Calculated properties

| crystal | case | method | remark | ΔETS relative to the clean surface (gas-phase reference for both) [eV] |
|---|---|---|---|---|
| reaction Ru(Me-amd)2(CO)2* → Ru(Me-amd)(CO)2* + Me-amd* on Ru(0001) precovered with 15.7 Zn per nm² | 1.59 nm² cell, Me-amd: N,N'-dimethylacetamidinate | optB88-vdW//rev-vdW-DF2 | the same calculation in rev-vdW-DF2 missed its lab check on clean surfaces' barriers; the clean surface was searched harder than the layer; DFT didn't follow the whole path; it binds differently on the clean surface | 4.11 |
| the reaction AlI3* → AlI2* + I* on Al-terminated Al3Ta(110) precovered with 7.2 Br per nm² | 1.4 nm² cell | rev-vdW-DF2 | this method missed its lab check on clean surfaces' barriers; the layer has a lower arrangement that the search missed; the surface itself rearranges; counts from the reactant's rearranged layer; may include a further rebuilding of the surface; it binds differently on the clean surface | 1.89 |
| reaction H2* + I* → HI* + H* on Al-terminated Al3Ti(110) precovered with 6.4 I per nm² | simulation cell of 1.4 nm² in the surface plane | rev-vdW-DF2 | this method missed its lab check on clean surfaces' barriers; the layer has a lower arrangement that the search missed; the surface itself rearranges; the clean surface was searched harder than the layer; a reactant or product has no intact minimum | 0.35 |
| reaction Si2H6* + F* → SiH3SiH2* + HF* on Si-terminated MnP-type RhSi(011) (axes b < a < c) precovered with 10.1 F per nm² | simulation cell of 1.58 nm² in the surface plane | rev-vdW-DF2 | this method missed its lab check on clean surfaces' barriers; the layer has a lower arrangement that the search missed; the barrier may be too high, as the path starts above the reactants' lowest state; the surface itself rearranges; the layer rearranges into a lower form than its reference; may include a further rebuilding of the surface; a lower path, on which other bonds change too, may exist; the clean surface was searched harder than the layer; the clean surface's value is doubtful | 2.17 |
| reaction Ni(CH2CHCH2)(Cp)* → Ni(cyclo[CCHCHCHCH])(CH2CHCH2)* + H* on Ni-terminated δ-Ni2Si(100) (axes b < a < c) precovered with 5.7 CH3 per nm² | simulation cell of 1.05 nm² in the surface plane | optB88-vdW//rev-vdW-DF2 | the same calculation in rev-vdW-DF2 missed its lab check on clean surfaces' barriers; the layer rearranges into a higher form than its reference, and a lower one may exist; the barrier may be too low, as DFT didn't follow the whole path; it binds differently on the clean surface | 1.29 |
| the reaction Ti(N(CH3)2)2Cl2* → Ti(N(CH3)2)Cl2* + N(CH3)2* on Al-terminated γ-TiAl(110) precovered with 3.7 N(CH3)2 per nm² | 1.37 nm² cell | optB88-vdW//rev-vdW-DF2 | the same calculation in rev-vdW-DF2 missed its lab check on clean surfaces' barriers; the layer rearranges into a higher form than its reference, and a lower one may exist; it binds differently on the clean surface | 3.48 |
| N2H4* decomposition to 2 NH2* on the (111) surface of iridium already carrying 1.9 cyclopentadienyl (Cp) groups per square nanometer | simulation cell of 1.61 nm² in the surface plane | RPBE//rev-vdW-DF2 | the layer has a lower arrangement that the search missed; the clean surface's cell may differ in width | 0.65 |
| bond scission in SiH3CH3* to give CH3* and SiH3* on Si-terminated NiSi2(111) with a pre-existing Ni adlayer of 15.6 atoms per nm² | simulation cell of 1.15 nm² in the surface plane | r2SCAN+rVV10//rev-vdW-DF2 | the same calculation in rev-vdW-DF2 missed its lab check on clean surfaces' barriers; it binds differently on the clean surface | -2.50 |
| CoH(PF3)4_ads → CoH(PF3)3_ads + PF3_ads on the Co/Si-terminated (100) face of CoSi (areal density of preadsorbed Si = 15.4 nm⁻²) | simulation cell of 1.56 nm² in the surface plane | rev-vdW-DF2 | this method missed its lab check on clean surfaces' barriers; the layer is metastable; a lower path, on which other bonds change too, may exist; it binds differently on the clean surface; the clean surface's cell may differ in width; the clean surface's value is doubtful | 1.09 |
| CH3CH2OH* → CH3CH2O* + H* on Mo(110) precovered with 1.7 C6H6/nm² | simulation cell of 1.75 nm² in the surface plane | optB88-vdW//rev-vdW-DF2 | the same calculation in rev-vdW-DF2 missed its lab check on clean surfaces' barriers; the clean surface's cell may differ in width | 0.03 |
| the reaction Ti(C6H6)2* → Ti(C6H6)* + C6H6* on Si-terminated C54-TiSi2(111) precovered with 3.9 N(CH3)2 per nm² | 1.82 nm² cell | r2SCAN+rVV10//rev-vdW-DF2 | the same calculation in rev-vdW-DF2 missed its lab check on clean surfaces' barriers; the barrier may be too high, as the path starts above the reactants' lowest state; the layer rearranges into a higher form than its reference, and a lower one may exist; the search may have missed a lower arrangement of the layer; DFT didn't follow the whole path; it binds differently on the clean surface; the clean surface's value is doubtful | 1.95 |
| dissociation of adsorbed HI into adsorbed H and I on Si-terminated Mo3Si(110) precovered with 6.7 I per nm² | simulation cell of 1.35 nm² in the surface plane | optB88-vdW//rev-vdW-DF2 | the same calculation in rev-vdW-DF2 missed its lab check on clean surfaces' barriers; it binds differently on the clean surface | 0.55 |
| dissociation of adsorbed HCl into Cl and H on the mixed Al/Rh-terminated (110) surface of RhAl at an O precoverage of 8.9 per nm² | simulation cell of 1.01 nm² in the surface plane | rev-vdW-DF2 | this method missed its lab check on clean surfaces' barriers; the saddle has no imaginary mode on a rigid slab; the surface itself rearranges; may include a further rebuilding of the surface; the clean surface's value is doubtful | -0.15 |
| the reaction Rh(C2H4)2(acac)* → Rh(C2H4)2* + acac* on Rh(211) precovered with 4.5 Si per nm² | 1.78 nm² cell, acac: acetylacetonate | rev-vdW-DF2 | this method missed its lab check on clean surfaces' barriers; it binds differently on the clean surface | -0.09 |
| reaction SiH3CH3* → CH3* + SiH3* on Ni/Si-terminated NiSi(111) precovered with 1.9 Me-amd per nm² | 1.54 nm² cell, Me-amd: N,N'-dimethylacetamidinate | optB88-vdW//rev-vdW-DF2 | the same calculation in rev-vdW-DF2 missed its lab check on clean surfaces' barriers; the barrier may be too high, as the path starts above the reactants' lowest state; the layer rearranges into a higher form than its reference, and a lower one may exist; the search may have missed a lower arrangement of the layer; the clean surface was searched harder than the layer; only an estimate, as no saddle converged; the clean surface's cell may differ in width; it binds differently on the clean surface | 0.45 |
| SiHCl3(ads) → SiHCl2(ads) + Cl(ads) over Cl-precovered (7.2 per nm²) Ru/Si-terminated RuSi(110) of the CsCl type | simulation cell of 0.97 nm² in the surface plane | optB88-vdW//rev-vdW-DF2 | the same calculation in rev-vdW-DF2 missed its lab check on clean surfaces' barriers; the surface itself rearranges; the layer rearranges into a higher form than its reference, and a lower one may exist; DFT didn't follow the whole path; it binds differently on the clean surface; the clean surface's value is doubtful | 0.94 |
| elementary step CoH(PF3)4* → Co(PF3)4* + H* on the Si termination of CoSi2(111) at 6.1 nm⁻² Co precoverage | simulation cell of 1.49 nm² in the surface plane | optB88-vdW//rev-vdW-DF2 | the same calculation in rev-vdW-DF2 missed its lab check on clean surfaces' barriers; the barrier may be far too high, as the path may not begin at the reactant's lowest pose; the program warned about an electronic state; only an estimate, as no saddle converged; it binds differently on the clean surface | -0.93 |
| the reaction IrCl(CO)3* → Ir(CO)3* + Cl* on Si-terminated IrSi(011) (axes b < a < c) precovered with 3.8 N(CH3)2 per nm² | 1.57 nm² cell | rev-vdW-DF2 | this method missed its lab check on clean surfaces' barriers; it binds differently on the clean surface | 0.41 |
| reaction SiH3N(CH3)2* → N(CH3)2* + SiH3* on Si-terminated PtSi(011) (axes b < a < c) precovered with 3.8 PF3 per nm² | simulation cell of 1.58 nm² in the surface plane | rev-vdW-DF2 | this method missed its lab check on clean surfaces' barriers; the barrier may be far too high, as the path may not begin at the reactant's lowest pose; counts from the reactant's rearranged layer; the top may be too high, as its layer is in a higher form than the reactant's | 0.70 |
| reaction Sc(Me-amd)Cp2* → Sc(CH3NC(CH3)NCH2)Cp2* + H* on Al/Sc-terminated Al3Sc(111) precovered with 2.0 Me-amd per nm² | 2.03 nm² cell, Me-amd: N,N'-dimethylacetamidinate | rev-vdW-DF2 | this method missed its lab check on clean surfaces' barriers; it binds differently on the clean surface | 0.37 |
| reaction NiCp(NO)* → Ni(cyclo[CCHCHCHCH])(NO)* + H* on Al/Ni-terminated NiAl(110) precovered with 12.8 Al per nm² | simulation cell of 0.94 nm² in the surface plane | RPBE//rev-vdW-DF2 | the surface itself rearranges; the barrier may be too low, as DFT didn't follow the whole path; it binds differently on the clean surface | -1.29 |
| N2* → 2 N* on Si-terminated NbSi2(10-12) at 15.6 Si nm⁻² precoverage | simulation cell of 1.53 nm² in the surface plane | RPBE//rev-vdW-DF2 | the layer has a lower arrangement that the search missed; the barrier may be far too high, as the path may not begin at the reactant's lowest pose; the layer is metastable; it binds differently on the clean surface | 0.48 |
| the reaction IrCl(CO)3* + H* → Ir(CO)3* + HCl* on Al/Ir-terminated IrAl(110) precovered with 7.8 H per nm² | 1.02 nm² cell | r2SCAN+rVV10//rev-vdW-DF2 | the same calculation in rev-vdW-DF2 missed its lab check on clean surfaces' barriers; the layer rearranges into a higher form than its reference, and a lower one may exist; the clean surface's value is doubtful | 0.24 |